crystal	system	method	remark	E_form(q = +1) [eV]	E_form(q = 0) [eV]
interstitial H near the interface of amorphous La2O3 on amorphous SiO2	2.4 Å into the amorphous SiO2 from interface 1, bonded to 1 O at charge +1, bonded to 1 Si at charge -1, Fermi level at the VBM of amorphous La2O3, against H2 molecules	DFT (r2SCAN)	one site in one model; not checked against measurements	-0.65	2.22